First-principles data

low-density amorphous InGaZnO4 (5.24 g/cm³), Ga atom (neighbours O at 1.81, 1.84 and 1.87 Å; H at 1.62 Å; nearest metal Zn at 3.13 Å; 1.6 Å from the defect) at an O vacancy holding one H (charge +1; as H on metal; the missing O was bonded to 1 In, 1 Ga and 1 Zn; nearest metals Ga at 1.6 Å, Zn at 2.1 Å, In at 2.5 Å, Zn at 3.0 Å and In at 3.6 Å) by HSE06 on r²SCAN geometries (remark: such values missed their lab check; a learned potential made the glass; the sign means little, as η is near 1) -> quadrupole coupling C_Q of ⁷¹Ga -13.1 MHz, field-gradient asymmetry η 0.98
the gas-phase reaction ZnCl2(PMe3) → ZnCl2 + PMe3 by r²SCAN-D4//PBE0-D3(BJ) (remark: not checked against measurements) -> bond dissociation enthalpy at 298 K 105.7 kJ/mol